Q: What does r²SCAN+rVV10 give for the (10-12) surface of CsRbPt (space group P63/mmc) (remark: perhaps lowered by a distortion)?
A: The surface energy is 0.37 J m-2.

Q: What does r²SCAN+rVV10 give for orthorhombic KBaZnAlTe4 (space group I222, orthorhombic)?
A: The net magnetic moment μ is 0.00 μB/atom.

Task: estimate the DFT-r2SCAN result for trigonal Re3ON (space group P-3m1, trigonal).
Answer: E_f -0.51 eV per atom

Q: What does DFT-r2SCAN give for orthorhombic Al5Ge (space group Cmmm, orthorhombic)?
A: The ρ_calc is 3.54 g cm⁻³, the decomposition energy ΔEd (compound minus competing phases) is 105 meV atom⁻¹, the E_coh is 3.54 eV per atom and the total density of states (TDOS) at EF is 0.37 per eV per atom.

Task: estimate the r²SCANh result for triclinic Mg8Be8Sn16BiP31 (space group P1, triclinic).
Answer: volume per atom 22.5 A^3/atom

Task: estimate the DFT-r2SCAN result for a neutral In vacancy defect in hexagonal Ti2InN (space group P63/mmc, hexagonal).
Answer: change in net magnetic moment per vacancy 0.00 μ_B

Task: estimate the DFT-r2SCAN result for rhombohedral V3Mn2 (space group R-3m, rhombohedral).
Answer: volume per atom 12.9 A^3/atom

Q: What does DFT-r2SCAN give for the (01-12) trigonal CsY2Si2Te2 surface (space group P-3m1, trigonal)?
A: The surface energy is 0.39 J m-2.